Calculated properties

## the reaction Al(dmap)Cl* → Al(dmap)* + Cl* on Al/Ni-terminated NiAl(110), dmap: 1-dimethylamino-2-propoxide
rev-vdW-DF2 results
remark: this method puts whole depositions too far uphill
ΔE$_r$ (each adsorbed species calculated separately): 0.91 eV

## clean Mo(110), reaction Mo(MeCp)(CO)2(NO) → Mo(MeCp)(CO)2* + NO* (Mo(MeCp)(CO)2(NO) = dicarbonyl(methylcyclopentadienyl)(nitrosyl)molybdenum), 1.12 nm² cell
RPBE//r2SCAN+rVV10 results
remark: not checked against measurements
adsorbed-product state energy with respect to the isolated reactants (with annealing of the surface): -2.29 eV

## vacant Si site on the Si-terminated (10$\bar{1}$0) facet of TaSi$_2$ in the C40 structure, top atoms shifted to the lowest form found in the cut's own cell
r2SCAN meta-GGA results
remark: not checked against measurements; a lower form of the defect may exist; this form of the face wouldn't be stable in equilibrium
attempt frequency ν$_0$ (Vineyard) across [010]: 160 THz
imaginary frequency of the transition state across [010] (absolute value): 4.5 THz

## am-Al$_2$O$_3$ with a surface F concentration of 7.2 at./nm², C atom (bonded to 3 H and C; one of 2 alike) of intact adsorbed iPrOH, coverage 0.90 per nm²
r2SCAN on r2SCAN+rVV10 geometries results
remark: one small patch, and a learned potential made the glass; the surface is metastable, as it has a lower form
C Bader charge (ground state): 0.03 e
net Bader charge of the core-ionized carbon atom, core-hole charge included: -1.11 e
Bader electrons gained by the adsorbate upon core-hole creation (overestimates the charge transfer): 0.06

## shorted FeCAP made of (001)-oriented Pca21 Hf$_{0.5}$Zr$_{0.5}$O$_2$ and Mo(110) electrodes, 8 cation planes thick, ordered alloy, bcc Mo strained to fit the film, abrupt single-domain model, polarization counted from cubic fluorite, with 1 O added for each outermost cation at its top interface, polarized toward the top interface
TASK on r2SCAN+rVV10 geometries results
remark: not checked against measurements
n-type Schottky barrier shift at the top interface with respect to the stoichiometric case: 0.17 eV

## perovskite SrTiO3 with 4 Ba for Sr in 8 formula units, one quasi-random cell, (001) film clamped to the lattice of SrVO3, space group P42mc, pseudocubic axes a ≤ b, single domain at 0 K and fixed strain
DFT (PBEsol) results
remark: the same calculation in r2SCAN+rVV10 missed its lab check; for one orientation of the dopants; the cell is polar, so this may be a frozen ferroelectric's response; r2SCAN+rVV10 missed a lab check of how strain shifts anatase's soft mode; omits the quantum motion that keeps real SrTiO3 non-polar
out-of-plane ΔP at 1 MV/cm (softer polarity): 1.82 μC/cm2
energy-storage density W at 1 MV/cm normal to the film in the softer sense: 0.93 J/cm³

## electron ionization of gaseous FeF$_2$(CO)$_4$ with neutral loss of FeF$_2$(CO)$_3$ to leave CO⁺ and 2 free electrons
r2SCAN-D4//ωB97X-D3(BJ) results
remark: not checked against measurements; a ground state's spin is unsure
thermodynamic threshold (T = 0 K): 15.09 eV

## reaction RuCl2(CO)3(g) + 4 [AlH(CH3)2]2(g) → RuAl6(s) + 2 AlCl(g) + 3 CO(g) + 4 H2(g) + 16 CH3(g)
rev-vdW-DF2 results
remark: this method missed its lab check, putting depositions too far uphill
E$_{elec}$(products) − E$_{elec}$(reactants): 32.00 eV
Gibbs free energy of reaction at 200 °C and 1 bar partial pressure of each gas: 17.17 eV
Gibbs free energy of reaction at 300 °C and 1 bar partial pressure of each gas: 14.48 eV
Gibbs free energy of reaction at 400 °C and 1 bar partial pressure of each gas: 11.81 eV